First-principles data

Compound  Method  Si–Br distance in the transition state, breaking bond [Å]  Magnitude of the TS imaginary frequency with the slab atoms held fixed [cm⁻¹]  q<sub>Bader</sub>(ads) at the TS [e]  ZPE difference between transition state and initial state [eV]
dissociation of adsorbed SiBrCl<sub>2</sub> into SiCl<sub>2</sub>* and Br* on Si-terminated C54 TiSi<sub>2</sub>(111)  rev-vdW-DF2  3.11  28  -0.75  -0.01